Formula  Space group  measured  Theory  Remark  Result
Br1 Ir1 Te1  P3m1, trigonal  -  HSE06  -  calculated band gap E$_{g}$ 2.04 eV
OsBeSi  Pnma  -  r2SCAN  -  ρ$_{calc}$ 10.74 g/cm³; formation energy ΔE$_{cp}$ relative to the most competing phases 88 meV atom⁻¹; cohesive energy per atom 5.96 eV per atom; D(E$_{F}$) 0.02 per eV per atom
Mg1 Sn1 Sr1  F-43m, cubic  -  r2SCAN  -  ΔH$_{f}$ -0.52 eV per atom
NaEuBO3  P63/m  -  r2SCAN  -  calculated band gap E$_{g}$ 0.13 eV
Mn7 O12 Ta1  Im-3, cubic  -  r2SCAN  the magnetic order is undecided  site magnetic moment (max.) 4.00 μ_B; net magnetization 0.00 T; abs(P(E$_{F}$)) 100 %; energy change from FM to the most stable non-FM ordering -25 meV per magnetic atom
Ge1 Ti9  Cmcm, orthorhombic  -  r2SCAN  -  ρ$_{calc}$ 4.92 g/cm³; formation energy ΔE$_{cp}$ relative to the most competing phases 55 meV atom⁻¹; cohesive energy per atom 4.75 eV per atom; D(E$_{F}$) 0.83 per eV per atom
BaSn2F6  P-3m1  -  PBE  -  mean atomic volume 32.3 Å3/atom
MoP2O7  P21  -  r2SCAN+U  -  ΔH$_{f}$ -2.35 eV per atom
theta-Al$_{2}$O$_{3}$  -  band gap = 7.4 eV (θ)  HSE06  -  calculated band gap E$_{g}$ 6.58 eV
Ag1 I4 In1  C2, monoclinic  -  PBE  -  ΔH$_{f}$ -0.45 eV per atom
B1 N1 Ti3  Cmcm, orthorhombic  -  r2SCAN  -  ΔH$_{f}$ -1.18 eV per atom
Co3 Si1  P6$_{3}$/mmc, hexagonal  -  PBE  -  bulk modulus K 247 GPa